First-principles data

VMnB2 (space group C2/c)
functional: r2SCAN meta-GGA
largest atomic moment: 2.19 μB
magnetisation: 0.66 T
size of the spin polarisation at Fermi level: 29 %
lead of parallel spins over the best other order: 39 meV per magnetic atom

Br5 Mn1 Rb3 (space group Cmcm, #63)
functional: r²SCAN+rVV10
largest atomic moment: 4.36 μB
magnetisation: 0.00 T
lead of parallel spins over the best other order: -55 meV per magnetic atom

Mn1 S2 (space group Pnnm, #58)
functional: r²SCAN+rVV10
largest atomic moment: 4.21 μB
magnetisation: 0.00 T
size of the spin polarisation at Fermi level: 0.0 %
lead of parallel spins over the best other order: -140 meV per magnetic atom
experiment: Mn1 S2 (Pa-3): ordered moment = 5 μB (for Mn, 4.2 K)

Co3 Fe1 P2 (space group P4mm, #99)
functional: r2SCAN meta-GGA
largest atomic moment: 2.49 μB
magnetisation: 0.00 T
size of the spin polarisation at Fermi level: 0.0 %
lead of parallel spins over the best other order: -6 meV per magnetic atom